{"compound": "Rh(acac) adsorbed on Rh(100)", "system": "acac: acetylacetonate", "method": "r2SCAN+rVV10//rev-vdW-DF2", "remark": "the same calculation in rev-vdW-DF2 missed its lab check", "E_f (vs. Rh(s), CH4(g), H2O(g), H2(g)) [eV]": 4.72}
{"compound": "BAs", "space_group": "F-43m", "system": "under uniaxial strain perpendicular to (100), in-plane lattice parameters fixed", "method": "r2SCAN", "in-plane normal stress along [010] at maximum stress (tension positive) [GPa]": 1.79, "normal stress σ acting in the plane at 90° to [010], at the highest point of the stress-strain curve (σ > 0 in tension) [GPa]": 1.79, "d_min(B–As) at peak stress (neighbor pairs of the unstrained lattice) [angstrom]": 2.32, "longest B-As distance at maximum stress among pairs that are neighbours in the undeformed lattice [angstrom]": 2.32}